DFT results

GaInO4Zn (R3m), La_In defect, ordered structure, neutral charge state, defect concentration 1×10²⁰ cm⁻³; HSE06 (partly with r2SCAN force constants) + T-matrix and Boltzmann transport (remark: the same calculation in r2SCAN missed its lab check; the real, disordered material conducts heat much less well); average phonon-defect relaxation rate 1/τ at 0.5 THz, force-constant change only: 0.0056 ns⁻¹; average phonon-defect relaxation rate 1/τ at 1 THz, force-constant change only: 0.092 ns⁻¹; average phonon-defect relaxation rate 1/τ at 1.5 THz, force-constant change only: 0.73 ns⁻¹; average phonon-defect relaxation rate 1/τ at 2 THz, force-constant change only: 48 ns⁻¹; average phonon-defect relaxation rate 1/τ at 3 THz, force-constant change only: 22 ns⁻¹; average phonon-defect relaxation rate 1/τ at 4 THz, force-constant change only: 36 ns⁻¹
Ti5Si3 (P63/mcm), Co migration by the vacancy mechanism, on Ti's site, paired with a vacancy of Ti; PBEsol on r2SCAN geometries (remark: the same calculation in r2SCAN missed its lab check); diffusion activation energy at constant vacancy concentration: 2.54 eV
amorphous SiO2 with 4.1 OH/nm², reaction [CHO2]* + Mo(CO)6 → [CHO2]Mo(CO)5* + CO at a full inhibitor layer of HCOOH (bound by HCOOH + OH* → CHO2* + H2O; 4.1 per nm²), less one molecule per cell,, 1.45 nm² slab cell, gas phase at 10 Pa; transition-state theory on rev-vdW-DF2//r2SCAN+rVV10 (remark: not checked against measurements; from a constrained structure, not a true saddle; one patch of a glass that a learned potential made; the slab has a lower form; with estimated vibrations); Arrhenius Ea of the reaction from the adsorbed state at 250 °C: 1.41 eV; log10 of the rate constant from the adsorbed state in s⁻¹ at 250 °C: -0.7; base-10 logarithm of the reverse rate coefficient in s⁻¹ at 250 °C: 7.2; log10 of the reactive uptake coefficient at 250 °C: -12.5
amorphous mixed oxide of indium, gallium and zinc in the atomic proportions 3:1:1, Ga atom (bonded to 4 O at 1.80 to 1.86 Å), defect-free quenched configuration #1; DFT (r2SCAN) (remark: such values missed their lab check; a learned potential made the glass); NQCC C_Q for Ga-71: -14.2 MHz; quadrupolar asymmetry: 0.65
180-degree domain wall lying in (100) in ferroelectric Pca21 HfO2, unflipped tetragonal pattern, in-register polar layers, under +1.5% (a) and 0% (b) strain orthogonal to the polar axis; HSE06 on r2SCAN+rVV10 geometries (remark: not checked against measurements); computed band gap (of a single domain, on the supercell's k-mesh): 6.11 eV; computed band gap (with the walls, on the supercell's k-mesh): 6.04 eV; valence-band offset relative to a single domain: 0.05 eV; conduction band edge relative to a single domain's: -0.02 eV
amorphous phase of CaMgSi2O6, reaction Mg-O + H2O → Mg-OH + H-O of one molecule with one Mg-O bond, at one 2.02 Å bond picked for a low transition state and for a low product, with the attacked Mg bonded to 5 O, and the leaving O to 1 Si, 1 Mg and 1 Ca at angles of 88° and 118° to the bond; PBE0-D3(BJ) on r2SCAN+rVV10 geometries (remark: a learned potential made the glass; the attacked bond doesn't fully break); computed Γ-point band gap of the cell at the transition state: 6.60 eV; computed zone-center band gap of the reacted supercell: 6.60 eV
a single Mg adatom on Cu(111), unreacted with the surface; DFT (PBEsol) (remark: the same calculation in r2SCAN+rVV10 missed its lab check); −E_ads, relative to the free atom (positive for stable adsorption): 1.95 eV
reaction Ru(CH2CHCHCH2)(PhEt)* → Ru(CH2CHCHCH2)* + PhEt* on Ru(0001) precovered with 1.3 PhEt per nm², 1.59 nm² cell, PhEt: ethylbenzene; harmonic transition-state theory on rev-vdW-DF2 (remark: this method missed its lab check on clean surfaces' barriers; an earlier saddle may be higher; may be too fast, as any rise to the separated fragments isn't counted); log10 of the rate constant of the forward reaction in s⁻¹ at 200 °C: 12.5; log10 of the rate constant of the forward reaction in s⁻¹ at 300 °C: 12.6; log10 of the rate constant of the forward reaction in s⁻¹ at 400 °C: 12.7; log10 of the reactive sticking probability at 300 °C, assuming no blocking by the layer: 0.0
PH3 on Ir(111); detailed balance with unit sticking on optB88-vdW//rev-vdW-DF2 (remark: the same calculation in rev-vdW-DF2 missed its lab check on binding energies; some starts fell apart, so it may be short-lived); log10(kd/s⁻¹) for desorption at 200 °C: -3.3; log10(kd/s⁻¹) for desorption at 300 °C: -0.1; log10(kd/s⁻¹) for desorption at 400 °C: 2.2
bare Pt(111), Cl atom (bonded to 3 Pt of the surface) of the adsorbed product of the step MoO2Cl2 → MoO2Cl* + Cl*, coverage 0.94 per nm²; r2SCAN ΔSCF on r2SCAN+rVV10 geometries (remark: not checked against measurements; the program warned about the relaxation's electronic state; the product may have lower forms); Cl 2p3/2 BE shift (after adding the work function of the surface without adsorbates, reference: Cl attached to Mo in MoO2Cl2 vapor): -2.37 eV; Cl 2p3/2 CLS in the initial-state approximation, relative to Cl bonded to Mo in gas-phase MoO2Cl2, after addition of the adsorbate-free slab's work function: 1.04 eV; final-state contribution to the Cl 2p3/2 core-level shift relative to Cl bonded to Mo in gas-phase MoO2Cl2, with the work function of the adsorbate-free surface added: -3.41 eV
D513 Ni2Al3(11-20) with a flat, clean surface, smallest surface unit cell; LAK + Boltzmann transport (remark: the same calculation in r2SCAN missed its lab check on pure metals); fraction of drift momentum lost in surface scattering, 1 - p (0 if specular): 0.070; ⟨Δρ·d⟩ per surface, average over current directions, thick film: 2.22 μΩ cm nm; (ρ_film − ρ0)·t/2 for a thick film with two identical surfaces, j ∥ [0001]: 2.08 μΩ cm nm; (ρ_film − ρ0)·t/2 for a thick film with two identical surfaces, j ∥ [1-100]: 2.38 μΩ cm nm; diffuse scattering fraction 1 - p before relaxation (0 for specular scattering): 0.078; thickness-normalised excess resistivity Δρ·d for one surface of a thick film, 100% diffuse scattering: 31.60 μΩ cm nm
gaseous HfH(NMe2)⁻, anion of: (dimethylamido)hydridohafnium; ωB97M-V//ωB97X-D3(BJ); spin multiplicity of the lowest electronic state: 2
the reaction Ti(N(CH3)2)2Cl2* + H* → Ti(N(CH3)2)2Cl* + HCl* on Al-terminated γ-TiAl(110); r2SCAN+rVV10//rev-vdW-DF2 (remark: this method puts whole depositions too far uphill; the slab's lower magnetic state isn't used); reaction energy relative to isolated adsorbed species, without coadsorbate interactions: 2.04 eV
the gas-phase dissociation n-C3F7I⁻ → C2F5 + CF2I⁻, parent molecule: heptafluoro-1-iodopropane; ωB97M-V//ωB97X-D3(BJ) (remark: not checked against measurements); ΔE of dissociation at 0 K: 2.64 eV
P21/m AuAl(010) with a flat, clean surface, 160 Å² surface cell, cell with β = 92°; PBEsol with spin–orbit coupling + Boltzmann transport (remark: the same calculation in r2SCAN missed its lab check on pure metals); fraction of drift momentum lost in surface scattering, 1 - p (0 if specular): 0.223; ⟨Δρ·d⟩ per surface, average over current directions, thick film: 4.68 μΩ cm nm; (ρ_film − ρ0)·t/2 for a thick film with two identical surfaces, j ∥ [100]: 6.67 μΩ cm nm; added resistivity times thickness per surface of a thick film (current perpendicular to [100]): 2.69 μΩ cm nm; diffuse scattering fraction 1 - p before relaxation (0 for specular scattering): 0.219; thickness-normalised excess resistivity Δρ·d for one surface of a thick film, 100% diffuse scattering: 20.95 μΩ cm nm
wurtzite ZnO doped with 8.33% Sr on the cation sites, σ = 0, single SQS configuration, Zn44Sr4O48; r2SCAN+rVV10; mass density: 5.639 g/cm^3; effective polar phonon frequency for E ⊥ c: 387 cm^-1; effective polar phonon frequency along c: 362 cm^-1
vacancy-compensated antipolar Pbca-ZrO2 (3.12 cation% Y, 3.12 cation% Sc, 1.56% of O sites vacant), σ = 0, single SQS configuration, Zr30YScO63; DFT (LDA) (remark: not checked against measurements); min(apc, bpc, cpc): 4.997 Å; intermediate edge length of the pseudocubic cell: 5.051 Å; longest pseudocubic lattice parameter: 5.211 Å
Ge (Fd-3m), interstitial O at the extrinsic stacking fault on (111), charge 0, relative to its lowest site in the bulk; r2SCAN (VASP) (remark: not checked against measurements); site energy ΔE for 2-fold Ge coordination, 0.0 Å from the central plane of the planar defect: 0.079 eV; site energy ΔE for 2-fold Ge coordination, 2.1 Å from the central plane of the planar defect: -0.056 eV; site energy ΔE for 2-fold Ge coordination, 3.3 Å from the central plane of the planar defect: -0.078 eV
isolated neutral N–N diatomic system, lowest state found, referenced to the free atoms; scalar-relativistic Hartree-Fock (remark: not checked against measurements); pair potential V(r) at r = 0.6 Å: 67.07 eV; pair potential V(r) at r = 0.7 Å: 27.68 eV; pair potential V(r) at r = 0.8 Å: 7.953 eV; pair potential V(r) at r = 0.9 Å: -1.176 eV; pair potential V(r) at r = 1 Å: -4.596 eV
gas-phase reaction SiCl2(OH)2 → SiCl2(OH) + OH; CCSD(T)//PBE0-D3(BJ) (remark: not checked against measurements); bond dissociation enthalpy at 298 K: 554.3 kJ/mol
hydrogenated a-C containing 36 atom % H (C96H54 supercell), reaction C=C + H2O → C(OH)-CH of one molecule with one C=C bond, at one 1.33 Å bond picked as typical, with the attacked C bonded to 3 C, and the double bond's other C to 3 C at angles of 108° and 125° to the bond; rev-vdW-DF2 on r2SCAN+rVV10 geometries (remark: the same calculation in r2SCAN+rVV10 missed its lab check on reaction energies; the glass is a bond-switching model); overall reaction energy from the free gas molecule and guest-free glass to the product (negative if downhill): 0.60 eV
the reaction TaHBr4* + H* → TaBr4* + H2* on Al-terminated Al3Ta(110); rev-vdW-DF2; r(Ta···H) of the scissile bond in the transition structure: 2.42 Å; H···H distance in the TS, forming bond: 1.05 Å; magnitude of the imaginary vibrational wavenumber at the saddle point, slab kept rigid: 1134 cm^-1; net atomic Bader charges summed over the adsorbate in the transition state: -2.37 e; ZPE difference between transition state and initial state: -0.09 eV
clean (110)-oriented NiAl surface, O atom (bonded to C and Ti) of intact adsorbed Ti(OMe)4, areal coverage of 1.08 per square nanometer; r2SCAN ΔSCF on r2SCAN+rVV10 geometries (remark: its lab check passed, but had no case like this); O 1s core-level binding energy (CLBE, Fermi-level reference, aligned to one measured peak): 531.27 eV
HfF3 + Cl⁺ + 2e⁻ channel in the electron ionization of gas-phase HfF3Cl; r2SCAN-D4//ωB97X-D3(BJ) (remark: not checked against measurements); 0 K thermochemical limit for the reaction: 18.34 eV